Within r2SCAN meta-GGA, the Ta-Ni-Au compound TaNi2Au in Fmmm is found to have a DOS within ~0.4 eV of E_F of 0.752 states/eV per atom, a Hill-averaged shear modulus G_H of 53.29 GPa, a Young's modulus (Voigt–Reuss–Hill average) of 148.3 GPa, a ν_H of 0.391, a v_L (polycrystal) of 4.464 km s⁻¹ and a v_t (polycrystal) of 1.886 km s⁻¹.

Within HISS, a (110)-oriented surface of Li2CaBr4 (lithium calcium bromide) in C2/m (8.1 Å thick film) is found to have an ionisation energy of 8.29 eV.